Calculated properties

Q: What does DFT (r2SCAN) give for the fcc Cu(111) / melt-quenched W2C (≈ 10 Å) / fcc Cu(111) trilayer (energetically lowest of 3 small configurations, bottom layer first, close-packed directions parallel, twinned leads) (remark: a learned potential made the glass)?
A: The mean Bader charge of the interlayer's W atoms is 0.77 e and the mean Bader charge of the interlayer's C atoms is -1.54 e.